DFT results

compound	case	functional	remark	result
bare Cu(100)	O atom (bonded to H and C, and to Cu of the surface; donating an H bond to O) of intact adsorbed acetylacetone (enol), coverage 0.99 per nm²	PBEsol ΔSCF on r²SCAN+rVV10 geometries	its lab check passed, but had no case like this	O 1s BE (vs. E_F, one-point calibration to experiment) 532.22 eV
fluorinated hexagonal (wurtzite) ZnO(10-10) with a surface F density of 11.9 nm⁻²	surface O atom (bonded to 4 Zn; 1.7 Å below the adsorbate-free surface's top heavy atom) beside reacted XeF2 (split into FXe (on O) and F (on Zn)), coverage = 0.75/nm2	PBEsol ΔSCF on r²SCAN+rVV10 geometries	its lab check passed, but had no case like this; the surface is metastable, as it has a lower form; other products may be lower	O 1s BE (vs. E_vac of the adsorbate-free surface, one-point calibration to experiment) 537.11 eV; O 1s BE shift from the substrate signal -0.08 eV